Calculated properties

Cs5Au4At in I4/m; r2SCAN; mean Bader basin volume V_Bader of Cs: 42.1 Å³; mean Bader basin volume V_Bader of Au: 54.7 Å³; mean Bader basin volume V_Bader of At: 67.3 Å³
Ba5(BO3)3F in Pnma; r2SCAN; mean Bader basin volume V_Bader of Ba: 24.3 Å³; mean Bader basin volume V_Bader of B: 1.7 Å³; mean Bader basin volume V_Bader of O: 16.5 Å³; mean Bader basin volume V_Bader of F: 16.9 Å³
La2InSn9 in P4/mmm; r2SCAN; mean Bader basin volume V_Bader of La: 23.2 Å³; mean Bader basin volume V_Bader of In: 24.1 Å³; mean Bader basin volume V_Bader of Sn: 28.9 Å³
Hf2TiNiPd3As4 in Pm; r2SCAN; mean Bader basin volume V_Bader of Hf: 13.5 Å³; mean Bader basin volume V_Bader of Ti: 10.6 Å³; mean Bader basin volume V_Bader of Ni: 12.7 Å³; mean Bader basin volume V_Bader of Pd: 18.1 Å³; mean Bader basin volume V_Bader of As: 20.6 Å³
Pd13In5 in C2/m; r2SCAN; mean Bader basin volume V_Bader of Pd: 16.7 Å³; mean Bader basin volume V_Bader of In: 14.9 Å³
Y3Rh2 in P4/mbm; r2SCAN; mean Bader basin volume V_Bader of Y: 18.1 Å³; mean Bader basin volume V_Bader of Rh: 29.9 Å³
Cs2NaFeH6 in P-3m1; r2SCAN; mean Bader basin volume V_Bader of Cs: 42.2 Å³; mean Bader basin volume V_Bader of Na: 10.3 Å³; mean Bader basin volume V_Bader of Fe: 11.5 Å³; mean Bader basin volume V_Bader of H: 12.9 Å³
Sc2GeTe in P63/mmc; r2SCAN; mean Bader basin volume V_Bader of Sc: 11.9 Å³; mean Bader basin volume V_Bader of Ge: 32.4 Å³; mean Bader basin volume V_Bader of Te: 37.4 Å³
ZrPd5As in P4/mmm; r2SCAN; mean Bader basin volume V_Bader of Zr: 12.5 Å³; mean Bader basin volume V_Bader of Pd: 17.3 Å³; mean Bader basin volume V_Bader of As: 15.2 Å³
Y2Pd2O7 in Fd-3m; r2SCAN; mean Bader basin volume V_Bader of Y: 11.9 Å³; mean Bader basin volume V_Bader of Pd: 11.4 Å³; mean Bader basin volume V_Bader of O: 12.0 Å³
GaSi3C3N in Pm; r2SCAN; mean Bader basin volume V_Bader of Ga: 9.6 Å³; mean Bader basin volume V_Bader of Si: 4.1 Å³; mean Bader basin volume V_Bader of C: 16.2 Å³; mean Bader basin volume V_Bader of N: 13.4 Å³
ScCoIr2B2 in Cmmm; r2SCAN; mean Bader basin volume V_Bader of Sc: 10.4 Å³; mean Bader basin volume V_Bader of Co: 10.8 Å³; mean Bader basin volume V_Bader of Ir: 17.8 Å³; mean Bader basin volume V_Bader of B: 7.1 Å³
Ba6Bi2SbP in P21/c; r2SCAN+rVV10; mean Bader basin volume V_Bader of Ba: 34.9 Å³; mean Bader basin volume V_Bader of Bi: 71.7 Å³; mean Bader basin volume V_Bader of Sb: 61.0 Å³; mean Bader basin volume V_Bader of P: 45.4 Å³
Cu2HfTeSe2 in C2/m; r2SCAN; mean Bader basin volume V_Bader of Cu: 14.4 Å³; mean Bader basin volume V_Bader of Hf: 13.9 Å³; mean Bader basin volume V_Bader of Te: 32.3 Å³; mean Bader basin volume V_Bader of Se: 31.9 Å³
Y2Cu3Al in Fmmm; r2SCAN; mean Bader basin volume V_Bader of Y: 16.0 Å³; mean Bader basin volume V_Bader of Cu: 21.9 Å³; mean Bader basin volume V_Bader of Al: 17.5 Å³
Cr2Ir in Fd-3m; r2SCAN; mean Bader basin volume V_Bader of Cr: 9.3 Å³; mean Bader basin volume V_Bader of Ir: 17.8 Å³
Ag3GaAl4 in Pmn21; r2SCAN; mean Bader basin volume V_Bader of Ag: 22.3 Å³; mean Bader basin volume V_Bader of Ga: 19.2 Å³; mean Bader basin volume V_Bader of Al: 13.3 Å³
AgCoIrF6 in P-31c; r2SCAN+U; mean Bader basin volume V_Bader of Ag: 20.2 Å³; mean Bader basin volume V_Bader of Co: 9.5 Å³; mean Bader basin volume V_Bader of Ir: 14.6 Å³; mean Bader basin volume V_Bader of F: 14.0 Å³
Li2PbSiSeS3 in Cm; r2SCAN; mean Bader basin volume V_Bader of Li: 3.9 Å³; mean Bader basin volume V_Bader of Pb: 25.2 Å³; mean Bader basin volume V_Bader of Si: 6.1 Å³; mean Bader basin volume V_Bader of Se: 35.4 Å³; mean Bader basin volume V_Bader of S: 31.7 Å³
K3Dy2TmO6 in C2/m; r2SCAN; mean Bader basin volume V_Bader of K: 18.3 Å³; mean Bader basin volume V_Bader of Dy: 13.8 Å³; mean Bader basin volume V_Bader of Tm: 12.6 Å³; mean Bader basin volume V_Bader of O: 15.7 Å³
YbOsF6 in Fm-3m; r2SCAN; mean Bader basin volume V_Bader of Yb: 13.4 Å³; mean Bader basin volume V_Bader of Os: 13.3 Å³; mean Bader basin volume V_Bader of F: 16.3 Å³
Sc3Ni3Zn8 in Immm; r2SCAN; mean Bader basin volume V_Bader of Sc: 11.8 Å³; mean Bader basin volume V_Bader of Ni: 14.4 Å³; mean Bader basin volume V_Bader of Zn: 16.6 Å³
MgCu2-type CePt2; r2SCAN; mean Bader basin volume V_Bader of Ce: 18.9 Å³; mean Bader basin volume V_Bader of Pt: 19.8 Å³
Li3SmBi2 in P-3m1; r2SCAN; mean Bader basin volume V_Bader of Li: 4.0 Å³; mean Bader basin volume V_Bader of Sm: 21.9 Å³; mean Bader basin volume V_Bader of Bi: 52.9 Å³
Ba3CaSn2O6 in P-3m1; r2SCAN; mean Bader basin volume V_Bader of Ba: 25.0 Å³; mean Bader basin volume V_Bader of Ca: 10.9 Å³; mean Bader basin volume V_Bader of Sn: 24.9 Å³; mean Bader basin volume V_Bader of O: 15.5 Å³
Sr2SnS4 in Pnma; r2SCAN+rVV10; mean Bader basin volume V_Bader of Sr: 19.6 Å³; mean Bader basin volume V_Bader of Sn: 18.9 Å³; mean Bader basin volume V_Bader of S: 37.7 Å³
SrRh2InSi in P4/nmm; r2SCAN; mean Bader basin volume V_Bader of Sr: 17.3 Å³; mean Bader basin volume V_Bader of Rh: 22.5 Å³; mean Bader basin volume V_Bader of In: 20.4 Å³; mean Bader basin volume V_Bader of Si: 14.4 Å³
Ni5In3 in Cmmm; r2SCAN; mean Bader basin volume V_Bader of Ni: 13.0 Å³; mean Bader basin volume V_Bader of In: 15.4 Å³
Nb3SeBr7 in P3m1; r2SCAN+rVV10; mean Bader basin volume V_Bader of Nb: 14.1 Å³; mean Bader basin volume V_Bader of Se: 27.6 Å³; mean Bader basin volume V_Bader of Br: 30.5 Å³
C18H18Br2N2O2 in P-1; r2SCAN+rVV10; mean Bader basin volume V_Bader of C: 9.3 Å³; mean Bader basin volume V_Bader of H: 5.9 Å³; mean Bader basin volume V_Bader of O: 18.1 Å³; mean Bader basin volume V_Bader of N: 13.5 Å³; mean Bader basin volume V_Bader of Br: 37.8 Å³
SrCaAsBr in R3m; r2SCAN+rVV10; mean Bader basin volume V_Bader of Sr: 20.3 Å³; mean Bader basin volume V_Bader of Ca: 15.2 Å³; mean Bader basin volume V_Bader of As: 43.6 Å³; mean Bader basin volume V_Bader of Br: 41.5 Å³
Cu14InGa in P4/mmm; r2SCAN; mean Bader basin volume V_Bader of Cu: 11.9 Å³; mean Bader basin volume V_Bader of In: 15.2 Å³; mean Bader basin volume V_Bader of Ga: 13.2 Å³